DFT results

* AgGe$_4$Ni$_3$Y$_2$ [C222], aluminum-on-germanium substitution (AlGe) (site 2 of 3), substituted fraction x = 1/12: vdW-DF-C09 electronic density of states near the Fermi level (within about 0.4 eV) 0.481 states/eV per atom
* Ca$_3$RhSr [R-3m]: rev-vdW-DF2 electronic density of states near the Fermi level (within about 0.4 eV) 0.727 states/eV per atom
* Ba$_2$CuGa$_7$ [Cmm2], aluminum-on-gallium substitution (AlGa) (site 2 of 5), substituted fraction x = 1/21: HSE06 (remark: doubtful) electronic density of states near the Fermi level (within about 0.4 eV) 0.295 states/eV per atom
* BBr$_5$Sc$_2$Y$_2$ [C2/m], chlorine-on-bromine substitution (ClBr) (next to 3 Sc and 1 Y), substituted fraction x = 1/15: r²SCAN+rVV10 electronic density of states near the Fermi level (within about 0.4 eV) 0.381 states/eV per atom
* HfNb2V3N6 [P3m1], neutral Hf-on-Nb antisite (site 2 of 2), 48-atom cell: HSE06 electronic density of states near the Fermi level (within about 0.4 eV) 0.233 states/eV per atom
* BaCaZn [P4/mmm], strontium-on-barium substitution (SrBa), with 25% strontium: PBEsol electronic density of states near the Fermi level (within about 0.4 eV) 0.883 states/eV per atom
* Ca$_3$Mg$_7$Zn$_2$ [R-3m], gold-on-zinc substitution (AuZn), substituted fraction x = 1/8: r²SCAN+SOC electronic density of states near the Fermi level (within about 0.4 eV) 0.549 states/eV per atom
* AgAl$_6$Sr [P4/mmm], neutral aluminum vacancy (VAl) (5-fold site), 32-atom simulation cell: HSE06 electronic density of states near the Fermi level (within about 0.4 eV) 0.241 states/eV per atom
* C$_2$Hf$_3$N$_5$Nb$_4$ [P1]: HSEsol electronic density of states near the Fermi level (within about 0.4 eV) 0.270 states/eV per atom
* AgGaSc$_2$ [Fm-3m], neutral carbon interstitial (C$_{\mathrm{i}}$), 32-atom simulation cell: vdW-DF electronic density of states near the Fermi level (within about 0.4 eV) 0.761 states/eV per atom
* Al$_2$GaZr [P4/mmm], neutral zirconium vacancy (VZr), 32-atom simulation cell: TM electronic density of states near the Fermi level (within about 0.4 eV) 0.358 states/eV per atom
* CuNi$_2$PtTi$_8$ [I4/mmm]: HSE12s electronic density of states near the Fermi level (within about 0.4 eV) 0.584 states/eV per atom, excess enthalpy over a mechanical mixture of P4/mmm Ti$_4$NiPt and P4/mmm Ti$_4$CuNi -9.803 meV per atom